Calculated properties

Within DFT-r2SCAN, an O atom (bonded to 1 In and 2 Ga; 3.17 Å from the defect) at interstitial H (charge +1; as a hydroxyl; nearest metals In at 2.6 Å, In at 2.7 Å, Ga at 3.0 Å, Ga at 3.0 Å and Zn at 3.4 Å) in amorphous-phase InGaZnO₄ (remark: not checked against measurements; a learned potential made the glass; without the cell's charged background, about 0.2 eV higher per unit of positive charge; with the core hole its sign may differ) is found to have an initial-state O 1s core-level binding energy shift relative to the O average in the defect-free film of 0.43 eV and an initial-state O 1s core-level shift (CLS) from the same atom's binding energy in the pristine structure of 0.07 eV.